DFT results

crystal	system	method	remark	log10 of the thermal desorption rate constant k$_{des}$ in s⁻¹ at 200 °C	log10 of the thermal desorption rate constant k$_{des}$ in s⁻¹ at 300 °C	log10 of the thermal desorption rate constant k$_{des}$ in s⁻¹ at 400 °C
Hacac adsorbed on Al/Cu-terminated θ-CuAl2(101)	Hacac: acetylacetone (enol)	detailed balance with unit sticking on r2SCAN+rVV10//rev-vdW-DF2	the same calculation in rev-vdW-DF2 missed its lab check on binding energies	4.0	6.5	8.2
NH$_3$ adsorbed on RuAl(110) exposing both Al and Ru atoms	-	detailed balance with unit sticking on RPBE//rev-vdW-DF2	the same calculation in rev-vdW-DF2 missed its lab check on binding energies	9.6	10.5	11.1
HfF3 adsorbed on Si-terminated HfSi(210) (axes b < c < a)	-	detailed balance with unit sticking on rev-vdW-DF2	this method missed its lab check on binding energies	-16.2	-10.3	-6.2
AlH2(CH3) adsorbed on Al-terminated NiAl(100)	-	detailed balance with unit sticking on r2SCAN+rVV10//rev-vdW-DF2	the same calculation in rev-vdW-DF2 missed its lab check on binding energies	-14.8	-9.3	-5.4